ωB97M-V//r2SCAN+rVV10 with a CCSD(T) cluster correction gives the etch step (*NH)(*O)2SiF + HCl(g) → (*O)2SiClF···*NH2 (HCl adding across the Si-N back bond; NH in place of one of the site's O neighbours) on α-cristobalite SiO2(101) with 4.9 single silanols per nm² (1.63 nm² cell) (remark: r2SCAN+rVV10 missed its lab check on barriers) an intrinsic activation energy (relative to the adsorbed reactant) of 0.85 eV, a transition state energy with respect to the separated reactants of 0.55 eV and a reverse barrier of 0.11 eV.
ωB97M-V//r2SCAN+rVV10 gives the etch step (*Si)2(*SiH)Si(OH) + H2O(g) + H2O(g) → (*Si)2Si(OH)2 + *SiH2 + H2O(g) (H2O breaking the Si-Si dimer bond, with a second H2O as the proton's relay) on Si(100)-(2×1) with mixed OH/H termination, one OH and one H on every dimer, all OH on a common side of the row (periodic surface cell, 1.18 nm² in area) (remark: r2SCAN+rVV10 missed its lab check on barriers; a higher saddle may lie on the way) an intrinsic activation energy (relative to the adsorbed reactant) of 1.71 eV, a transition state energy with respect to the separated reactants of 0.46 eV and an activation energy of the reverse reaction, measured from the adsorbed products of 1.93 eV.